DFT results

r²SCAN gives Si at the fcc Rh Σ5 (210)[001] symmetric tilt GB (1 solute atom per 0.81 nm²) (remark: this method missed its lab check) a segregation energy at the most stable site, relative to a substitutional site in bulk Rh (negative = favorable segregation) of -0.92 eV.

r²SCAN gives Cl at the coincidence interface of Rh(111) with Ta-terminated WC-type TaN(0001) (substituting for Rh 1.3 Å from the interface plane, one solute atom per 1.00 nm², matched at 16:13 surface cells, rotated by 13.9°, TaN strained by 1.5% and 1.5%) (remark: not checked against measurements; an idealized interface, with no sites tried inside the TaN) a solute binding energy relative to a substitutional site in bulk Rh, negative if bound of -0.44 eV.

r²SCAN predicts that Ni at the Rh(111)/β-Si3N4(0001) coincidence interface (most open Rh site substituted (one solute per 1.56 nm²), 25:3 commensurate cells, misorientation 30°, Si3N4 strains 2% and 2%) (remark: not checked against measurements; an idealized interface, with no sites tried inside the Si3N4) has a solute binding energy relative to a substitutional site in bulk Rh, negative if bound of -0.29 eV.